formula	case	method	remark	net Mo growth per cycle (100 °C) [atoms/nm²]
Mo(110) surface under thermal ALD of Mo with Mo(CO)6, O3 and H2 supplied in turn	doses: 10 Pa for 2 s then 100 Pa for 10 s then 100 Pa for 10 s, with 5 s purges	a mean-field microkinetic model on r²SCAN+rVV10//rev-vdW-DF2 (worse than guessing on published processes)	this model missed its lab check; the model has no sink for the precursor's carbon, so any that stays limits growth; saturation is unsure, as dense layers rebuild the surface; self-limited growth, with solid MoO2 favoured	2.6